Computed values

C3H6KO7P (P212121)
functional: r2SCAN+rVV10
dNN(H–O): 0.99 Å
dNN(H–C): 1.09 Å
dNN(C–O): 1.22 Å
dNN(P–O): 1.49 Å
dNN(K–O): 2.66 Å

In3SrBa2 (Cmmm, orthorhombic)
functional: DFT (r2SCAN)
dNN(Sr–In): 3.45 Å
dNN(Ba–In): 3.54 Å

Sn2Sc2Ca2O (I4/mmm, tetragonal)
functional: DFT (r2SCAN)
dNN(Sc–O): 2.23 Å
dNN(Ca–O): 2.73 Å
dNN(Sc–Sn): 3.05 Å

Ga2Cu3Ba (Cmcm, orthorhombic)
functional: DFT (r2SCAN)
dNN(Cu–Ga): 2.50 Å
dNN(Ba–Cu): 3.25 Å

Hg4CsI (F-43m, cubic)
functional: DFT (r2SCAN)
Hg–Hg nearest-neighbor distance: 3.32 Å
dNN(Hg–I): 3.94 Å
dNN(Cs–Hg): 3.95 Å

K2LiScBr6 (Fm-3m)
functional: r2SCAN+rVV10
dNN(Sc–Br): 2.62 Å
dNN(Li–Br): 2.65 Å
dNN(K–Br): 3.73 Å

CoFe5Ta6 (Immm, orthorhombic)
functional: DFT (r2SCAN)
dNN(Ta–Fe): 2.64 Å
dNN(Ta–Co): 2.66 Å

Cs2CdF5 (P4/mmm)
functional: DFT (r2SCAN)
dNN(Cd–F): 2.08 Å
dNN(Cs–F): 3.18 Å

C7H8N2OS (P21/c, monoclinic)
functional: r2SCAN+rVV10
dNN(C–H): 1.08 Å
dNN(C–O): 1.22 Å
dNN(C–N): 1.32 Å
dNN(C–S): 1.77 Å

Se (Cc)
functional: r2SCAN+rVV10
Se–Se nearest-neighbor distance: 2.22 Å

SnRuLa (Pnma, orthorhombic)
functional: DFT (r2SCAN)
dNN(Ru–Sn): 2.68 Å
dNN(La–Ru): 2.99 Å

TiMn3Ca4O10 (P1, triclinic)
functional: r2SCAN+U
dNN(Ti–O): 1.77 Å
dNN(Mn–O): 1.90 Å
dNN(Ca–O): 2.29 Å

ZrFe6Ge6 (Immm)
functional: DFT (r2SCAN)
dNN(Fe–Ge): 2.48 Å
Ge–Ge nearest-neighbor distance: 2.56 Å
dNN(Zr–Ge): 2.77 Å

In4Co2Hf5 (Pbam, orthorhombic)
functional: DFT (r2SCAN)
dNN(Hf–Co): 2.59 Å
dNN(Co–In): 2.76 Å
Hf–Hf nearest-neighbor distance: 3.05 Å

HgAt3 (C2, monoclinic)
functional: r2SCAN+rVV10
dNN(Hg–At): 2.90 Å
At–At nearest-neighbor distance: 3.10 Å

Pd4MgLa2P3 (P-4m2, tetragonal)
functional: DFT (r2SCAN)
dNN(Pd–P): 2.39 Å
dNN(Mg–Pd): 2.57 Å
dNN(La–P): 3.13 Å